Computed values

| Compound | Symmetry | Case | Method | Remark | Calculated largest gap near EF [eV] |
|---|---|---|---|---|---|
| tetragonal LiAg₂SbSe₄ | I4̄ | Au_Ag defect (site 2 of 2), 1 out of 8 | evGW0@r²SCAN | doubtful | 0.769 |